Calculated properties

compound	space group	functional	remark	result
CoAlCr4S8	F-43m	r2SCAN	-	pressure coefficient of the band gap dE_g/dP 5.4 meV/GPa; theoretical ∂Eg/∂(ln V) -0.52 eV; theoretical slope of the minimum direct gap vs. ln(V/V0) 0.96 eV; volume dependence of the magnetic moment, ∂ln m/∂ln V 0.47; hydrostatic bulk modulus 96.7 GPa
TaIrSe4	Cm	r2SCAN+rVV10	-	pressure coefficient of the band gap dE_g/dP -58.8 meV/GPa; theoretical ∂Eg/∂(ln V) 2.03 eV; theoretical slope of the minimum direct gap vs. ln(V/V0) 2.56 eV; hydrostatic bulk modulus 34.6 GPa
BaY2O4	Fd-3m	r2SCAN	-	pressure coefficient of the band gap dE_g/dP 30.1 meV/GPa; theoretical ∂Eg/∂(ln V) -3.37 eV; theoretical slope of the minimum direct gap vs. ln(V/V0) -2.92 eV; hydrostatic bulk modulus 112 GPa
BaPdWO6	P312	r2SCAN	-	pressure coefficient of the band gap dE_g/dP 10.3 meV/GPa; theoretical ∂Eg/∂(ln V) -0.93 eV; theoretical slope of the minimum direct gap vs. ln(V/V0) -1.11 eV; hydrostatic bulk modulus 90.8 GPa
K6Si2OS6	P21/c	r2SCAN+rVV10	-	pressure coefficient of the band gap dE_g/dP 179 meV/GPa; theoretical ∂Eg/∂(ln V) -4.47 eV; theoretical slope of the minimum direct gap vs. ln(V/V0) -4.47 eV; hydrostatic bulk modulus 24.9 GPa
K2TaCl6	Fm-3m	r2SCAN+rVV10	-	pressure coefficient of the band gap dE_g/dP -64.2 meV/GPa; theoretical ∂Eg/∂(ln V) 1.29 eV; theoretical slope of the minimum direct gap vs. ln(V/V0) 0.40 eV; volume dependence of the magnetic moment, ∂ln m/∂ln V 0.04; hydrostatic bulk modulus 20.2 GPa
Ba2HoInSe5	Cmc21	r2SCAN+rVV10	4f levels left out	pressure coefficient of the band gap dE_g/dP -17.4 meV/GPa; theoretical ∂Eg/∂(ln V) 0.70 eV; theoretical slope of the minimum direct gap vs. ln(V/V0) 0.70 eV; hydrostatic bulk modulus 40.1 GPa
Cu2HfSeS2	C2/m	r2SCAN	-	pressure coefficient of the band gap dE_g/dP -58.7 meV/GPa; theoretical ∂Eg/∂(ln V) 2.69 eV; theoretical slope of the minimum direct gap vs. ln(V/V0) 0.54 eV; hydrostatic bulk modulus 45.9 GPa
ZnMn3Nb2O9	P3c1	r2SCAN+U	-	pressure coefficient of the band gap dE_g/dP -22.0 meV/GPa; theoretical ∂Eg/∂(ln V) 3.31 eV; theoretical slope of the minimum direct gap vs. ln(V/V0) 3.31 eV; volume dependence of the magnetic moment, ∂ln m/∂ln V 0.11; hydrostatic bulk modulus 151 GPa
AlSnTaO6	P-31c	r2SCAN	-	pressure coefficient of the band gap dE_g/dP 24.0 meV/GPa; theoretical ∂Eg/∂(ln V) -5.25 eV; theoretical slope of the minimum direct gap vs. ln(V/V0) -5.98 eV; hydrostatic bulk modulus 219 GPa
Tl2In3I5	C2/m	r2SCAN+rVV10	-	pressure coefficient of the band gap dE_g/dP -240 meV/GPa; theoretical ∂Eg/∂(ln V) 4.29 eV; theoretical slope of the minimum direct gap vs. ln(V/V0) 4.29 eV; hydrostatic bulk modulus 17.9 GPa
LiInRh4O8	F-43m	r2SCAN	-	pressure coefficient of the band gap dE_g/dP 5.2 meV/GPa; theoretical ∂Eg/∂(ln V) -0.86 eV; theoretical slope of the minimum direct gap vs. ln(V/V0) -0.86 eV; hydrostatic bulk modulus 165 GPa
Cs4MnSbCl12	P4/mmm	r2SCAN+U+rVV10	-	pressure coefficient of the band gap dE_g/dP -84.7 meV/GPa; theoretical ∂Eg/∂(ln V) 1.20 eV; volume dependence of the magnetic moment, ∂ln m/∂ln V 0.05; hydrostatic bulk modulus 14.1 GPa
Hg3CdS4	I-42m	r2SCAN+rVV10	-	pressure coefficient of the band gap dE_g/dP 24.3 meV/GPa; theoretical ∂Eg/∂(ln V) -1.51 eV; theoretical slope of the minimum direct gap vs. ln(V/V0) -1.51 eV; hydrostatic bulk modulus 62.2 GPa
LaAgSe2	P-421m	r2SCAN+rVV10	-	pressure coefficient of the band gap dE_g/dP 4.3 meV/GPa; theoretical ∂Eg/∂(ln V) -0.24 eV; theoretical slope of the minimum direct gap vs. ln(V/V0) -0.24 eV; hydrostatic bulk modulus 55.0 GPa
Co3V(PO4)4	Pm	r2SCAN+U	-	pressure coefficient of the band gap dE_g/dP 4.1 meV/GPa; theoretical ∂Eg/∂(ln V) -0.27 eV; theoretical slope of the minimum direct gap vs. ln(V/V0) 0.52 eV; volume dependence of the magnetic moment, ∂ln m/∂ln V 0.04; hydrostatic bulk modulus 65.9 GPa
AgRuF5	C2/c	r2SCAN	-	pressure coefficient of the band gap dE_g/dP -36.2 meV/GPa; theoretical ∂Eg/∂(ln V) 0.62 eV; theoretical slope of the minimum direct gap vs. ln(V/V0) 0.67 eV; volume dependence of the magnetic moment, ∂ln m/∂ln V 0.17; hydrostatic bulk modulus 17.2 GPa
CaSn2S3	I4/mmm	r2SCAN	-	pressure coefficient of the band gap dE_g/dP -61.2 meV/GPa; theoretical ∂Eg/∂(ln V) 3.55 eV; theoretical slope of the minimum direct gap vs. ln(V/V0) 4.07 eV; hydrostatic bulk modulus 58.0 GPa
MgGeSe2	P-3m1	r2SCAN	-	pressure coefficient of the band gap dE_g/dP 4.0 meV/GPa; theoretical ∂Eg/∂(ln V) -0.25 eV; theoretical slope of the minimum direct gap vs. ln(V/V0) -0.25 eV; hydrostatic bulk modulus 63.4 GPa
Y2FeSbO7	Imma	r2SCAN+U	-	pressure coefficient of the band gap dE_g/dP 0.3 meV/GPa; theoretical ∂Eg/∂(ln V) -0.05 eV; theoretical slope of the minimum direct gap vs. ln(V/V0) 0.34 eV; volume dependence of the magnetic moment, ∂ln m/∂ln V 0.05; hydrostatic bulk modulus 188 GPa
C8H7O9Tb	P-1	r2SCAN+rVV10	4f levels left out	pressure coefficient of the band gap dE_g/dP -40.1 meV/GPa; theoretical ∂Eg/∂(ln V) 1.59 eV; theoretical slope of the minimum direct gap vs. ln(V/V0) 1.76 eV; hydrostatic bulk modulus 39.5 GPa
Ca4NiO6	R-3c	r2SCAN+U	-	pressure coefficient of the band gap dE_g/dP 5.1 meV/GPa; theoretical ∂Eg/∂(ln V) -0.64 eV; theoretical slope of the minimum direct gap vs. ln(V/V0) -0.72 eV; hydrostatic bulk modulus 125 GPa
BiCrAsO6	C2	r2SCAN+U	-	pressure coefficient of the band gap dE_g/dP -29.6 meV/GPa; theoretical ∂Eg/∂(ln V) 4.48 eV; theoretical slope of the minimum direct gap vs. ln(V/V0) 4.44 eV; volume dependence of the magnetic moment, ∂ln m/∂ln V 0.25; hydrostatic bulk modulus 151 GPa
LiCa3OsO6	R-3c	r2SCAN	-	pressure coefficient of the band gap dE_g/dP -13.6 meV/GPa; theoretical ∂Eg/∂(ln V) 1.52 eV; theoretical slope of the minimum direct gap vs. ln(V/V0) 1.52 eV; volume dependence of the magnetic moment, ∂ln m/∂ln V 0.16; hydrostatic bulk modulus 112 GPa